DFT results

At the DFT-LDA level, In₄Ga₄As₄Bi₃Sb in R3m, #160 shows an energy of mixing ΔE_mix (reference states: InGaAsBi and InGaAsSb, both in space group R3m) of 0.916 meV/atom.